DFT results

Task: estimate the PW91 result for Cu2Co3Ni3 in P-4m2.
Answer: density of states within about 0.2 eV of the Fermi energy 1.267 states/eV per atom, electron spin polarization in an energy window around E_F -73.78 % and max. atomic spin moment m_s 1.695 μB

Task: estimate the PBE result for TiNbCN in P4/mmm.
Answer: density of states within about 0.2 eV of the Fermi energy 0.392 states/eV per atom and mean Fermi velocity ⟨v_F⟩ 7.042 10⁵ m/s

Q: What does PBE give for Hf3TiB4 in Cmmm?
A: The density of states within about 0.2 eV of the Fermi energy is 0.532 states/eV per atom.

Q: What does PBE give for TiMo2 in Fmmm (+1% biaxial strain in the (010) plane)?
A: The density of states within about 0.2 eV of the Fermi energy is 1.087 states/eV per atom, the mean Fermi velocity ⟨v_F⟩ is 4.431 10⁵ m/s, the energy relative to the unstrained structure is 3.145 meV/atom and the mean biaxial stress (tension positive) is 2.988 GPa.

Q: What does PBE give for Au3AsSe4 in I-42m?
A: The density of states within about 0.2 eV of the Fermi energy is 0.507 states/eV per atom.

Q: What does PBE give for PdNi3In2 in P-6m2 (-1.5% biaxial strain in the (0001) plane)?
A: The density of states within about 0.2 eV of the Fermi energy is 0.815 states/eV per atom.

Task: estimate the r2SCAN result for Nb2S5 in I4/mmm (at 7.5 GPa).
Answer: density of states within about 0.2 eV of the Fermi energy 0.345 states/eV per atom

Task: estimate the r2SCAN result for a nanosheet of WTiS2Te2.
Answer: density of states within about 0.2 eV of the Fermi energy 0.536 states/eV per atom

Task: estimate the LDA result for BiNb2SbS4 in P-3m1 (+0.5% biaxial strain in the (0001) plane).
Answer: density of states within about 0.2 eV of the Fermi energy 0.239 states/eV per atom

Task: estimate the r2SCAN result for ordered Ta0.25Nb0.75C in Pmmm (-1.5% uniaxial strain along [001]).
Answer: density of states within about 0.2 eV of the Fermi energy 0.335 states/eV per atom and axial stress under uniaxial loading (tensile positive) -7.310 GPa

Q: What does r2SCAN+rVV10 give for SnSi4CGe4 in Imm2?
A: The density of states within about 0.2 eV of the Fermi energy is 0.085 states/eV per atom.

Q: What does PBEsol give for Ti3Co2Al2 in C2/m (+1.5% biaxial strain in the (001) plane)?
A: The density of states within about 0.2 eV of the Fermi energy is 0.915 states/eV per atom, the energy relative to the unstrained structure is 3.991 meV/atom and the mean biaxial stress (tension positive) is 2.852 GPa.

Task: estimate the PBEsol result for Ca3Pb in Pm-3m (+1.6% uniaxial strain along [001]) (remark: doubtful).
Answer: density of states within about 0.2 eV of the Fermi energy 0.289 states/eV per atom

Q: What does PBEsol give for Si5C3Ge2 in I-4m2 (+3.6% uniaxial strain along [001])?
A: The density of states within about 0.2 eV of the Fermi energy is 0.247 states/eV per atom and the axial stress under uniaxial loading (tensile positive) is 6.182 GPa.

Task: estimate the PBE result for Co2NiIn in I4/mmm (-1.2% biaxial strain in the (001) plane).
Answer: density of states within about 0.2 eV of the Fermi energy 1.314 states/eV per atom, mean Fermi velocity ⟨v_F⟩ 2.276 10⁵ m/s, electron spin polarization in an energy window around E_F -73.39 %, max. atomic spin moment m_s 1.498 μB, energy relative to the unstrained structure 2.425 meV/atom and mean biaxial stress (tension positive) -2.415 GPa

Task: estimate the PBEsol result for CsCuCl3 in P63/mmc.
Answer: density of states within about 0.2 eV of the Fermi energy 1.086 states/eV per atom

Task: estimate the PBEsol result for Ni in Fm-3m.
Answer: density of states within about 0.2 eV of the Fermi energy 1.649 states/eV per atom, mean Fermi velocity ⟨v_F⟩ 2.842 10⁵ m/s, electron spin polarization in an energy window around E_F -79.28 %, G_H 105.7 GPa, VRH Young's modulus 274.4 GPa and elastic stiffness coefficient c44 147.5 GPa
Experimentally, it has a shear modulus of 75.8 GPa (293 K), a Young's modulus of 200 GPa (annealed) and a C44 of 124.7 GPa (cubic, single crystal, 298 K).

Q: What does AM05 give for In3AlNSb3 in Pmm2 (+1% biaxial strain in the (001) plane)?
A: The density of states within about 0.2 eV of the Fermi energy is 0.192 states/eV per atom.

Task: estimate the PBE result for CaCu5-type GdCo5.
Answer: density of states within about 0.2 eV of the Fermi energy 1.667 states/eV per atom, electron spin polarization in an energy window around E_F -78.50 % and max. atomic spin moment m_s 6.634 μB

Task: estimate the PBEsol result for Ti3Nb2N5 in R-3m.
Answer: density of states within about 0.2 eV of the Fermi energy 0.401 states/eV per atom

Q: What does PBE give for a nanosheet of VSSe (remark: doubtful)?
A: The density of states within about 0.2 eV of the Fermi energy is 0.440 states/eV per atom.

Q: What does revPBE give for ordered Si1.5Ge0.5C in Imm2 (+1.6% uniaxial strain along [100], other dimensions held)?
A: The density of states within about 0.2 eV of the Fermi energy is 0.128 states/eV per atom.

Q: What does LDA give for TaWTe4 in P-6m2?
A: The density of states within about 0.2 eV of the Fermi energy is 0.552 states/eV per atom.

Task: estimate the PBE+SOC result for rock-salt HfN in Fm-3m.
Answer: density of states within about 0.2 eV of the Fermi energy 0.299 states/eV per atom and mean Fermi velocity ⟨v_F⟩ 10.76 10⁵ m/s